isolated Ru adatom on 2 ML of pseudomorphic W on Ta(110) | RPBE (remark: the same calculation in r2SCAN+rVV10 missed its lab check on metal adatoms; the added element's arrangement is assumed) | adsorption energy from the free atom (negative if bound): -5.997 eV